Calculated properties

We ran PBEsol on the diamond C(111) surface with 2/3 ML H and 1/3 ML CH$_3$ at a strain of −1% and found that its grafting energy E$_{graft}$ is 0.368 eV per site.
We ran VASP (PBE) on Si(111) with 1/3 ML each of As, CF$_3$ and CH$_3$ and found that its grafting energy E$_{graft}$ is 0.148 eV per site and its IP is 5.29 eV.
We ran our DFT code (LDA) on ⅓ Cl + ⅓ F + ⅓ H on the Si face of 3C-SiC(111) at +3% strain and found that its grafting energy E$_{graft}$ is -0.680 eV per site and its IP is 6.86 eV.
We ran PBEsol on ⅔ CN + ⅓ I on Si(111) and found that its grafting energy E$_{graft}$ is -0.226 eV per site.
When ⅔ CH3 + ⅓ SiH3 on Ge(111) at +1.2% strain is calculated with our DFT code (LDA), the grafting energy E$_{graft}$ is 0.165 eV per site and the IP is 4.13 eV.
We ran PBEsol on F on strained Si(111) (ε = +2%) and found that its grafting energy E$_{graft}$ is -0.806 eV per site.
We ran PBEsol on diamond (111) with mixed Cl/F/H termination (1/3 ML each) under +1.1% strain and found that its grafting energy E$_{graft}$ is 0.838 eV per site.
We ran PBEsol on ⅓ H + ⅓ OLi + ⅓ SH on the Si face of 3C-SiC(111) at −0.5% strain and found that its grafting energy E$_{graft}$ is -0.864 eV per site.
When ⅔ NC + ⅓ N on Ge(111) at +0.5% strain is calculated with PBEsol, the grafting energy E$_{graft}$ is 1.11 eV per site.
When ⅔ F + ⅓ As on Ge(111) at +3% strain is calculated with PBEsol, the grafting energy E$_{graft}$ is -0.108 eV per site.
When the diamond C(111) surface with 2/3 ML H and 1/3 ML OH at a strain of −1.5% is calculated with PBEsol, the grafting energy E$_{graft}$ is 0.310 eV per site.
When CH$_3$/H/N-terminated 3C-SiC(111) (C face, θ = 1/3 each, ε = +2%) is calculated with VASP (PBE), the grafting energy E$_{graft}$ is -0.0464 eV per site, the IP is 4.47 eV and the electron affinity χ is 3.24 eV.
We ran our DFT code (LDA) on (111)-oriented silicon with a mixed monolayer (⅓ SH, ⅔ H) under an applied strain of +1% and found that its grafting energy E$_{graft}$ is -0.159 eV per site, its IP is 4.92 eV and its electron affinity χ is 4.51 eV.
When ⅔ I + ⅓ OH on Si(111) at −1% strain is calculated with VASP (PBE), the grafting energy E$_{graft}$ is -0.493 eV per site and the IP is 4.89 eV.
When the Si-terminated 3C-SiC(111) surface fully covered with Br, I and NC in a 1:1:1 ratio is calculated with VASP (PBE), the grafting energy E$_{graft}$ is 0.409 eV per site.
When (2/3 CN + 1/3 As)/3C-SiC(111) (Si face, ε = −1%) is calculated with PBEsol, the grafting energy E$_{graft}$ is 0.537 eV per site.